{"compound": "the reaction Zn(C2H5)Cl* → Zn(C2H5)* + Cl* on Mo(110)", "method": "optB88-vdW//rev-vdW-DF2", "remark": "the same calculation in rev-vdW-DF2 missed its lab check; no saddle, as the path falls straight to the products; a reactant or product has no intact minimum", "energy of the proposed path's top relative to the gas-phase reactant [eV]": -1.65}
{"compound": "reaction TiCl* → Ti* + Cl* on Si-terminated TiSi(210) (axes b < c < a)", "method": "rev-vdW-DF2", "remark": "this method puts whole depositions too far uphill", "reaction energy (each species adsorbed separately) [eV]": 1.06}
{"compound": "amorphous indium-zinc oxide (1:2 In:Zn)", "system": "O atom (bonded to 2 In and 2 Zn; 3.10 Å from the defect) at interstitial H (charge -1; as a hydroxyl; nearest metals Zn at 2.4 Å, Zn at 2.5 Å, In at 2.6 Å, In at 2.6 Å and In at 2.8 Å)", "method": "DFT-r2SCAN", "remark": "such values missed their lab check; a learned potential made the glass; it may ionize in a larger cell; metals trap two of the electrons, and in HSE06 such forms are almost never as stable as charge +1; includes a lasting rearrangement of the glass", "quadrupole coupling C_Q of ¹⁷O [MHz]": 3.19, "field-gradient asymmetry η": 0.09}
{"compound": "amorphous In-Ga-Zn oxide (In:Ga:Zn = 2:1:3)", "system": "O atom (bonded to 2 In and 2 Zn; 2.74 Å from the defect) at an O vacancy holding two H (charge 0; as two H on metals; the missing O was bonded to 1 In and 2 Zn; nearest metals Zn at 2.2 Å, In at 2.2 Å, Zn at 2.4 Å, In at 2.9 Å and Zn at 3.2 Å)", "method": "HSE06 on r2SCAN geometries", "remark": "such values missed their lab check; a learned potential made the glass", "quadrupole coupling C_Q of ¹⁷O [MHz]": 3.12}